First-principles data

Compound	Space group	Functional	Cell volume per atom [A^3/atom]
LiSbTe₂	R-3m	HSE06+D3	26
Li₂RhH₃	I4/mmm	r2SCAN+rVV10	8
TeICl	P2₁/m	optB86b-vdW	33
Li2BeSiS4	I-4	DFT-r2SCAN	18
IrBeP	P2₁3	DFT-r2SCAN	13
KAlSe₂	I4/mcm	DFT-r2SCAN	26
TiNbCCl2	P3m1	DFT-r2SCAN	17
CdBi₂Se	P6₃/mmc	r2SCAN+rVV10	35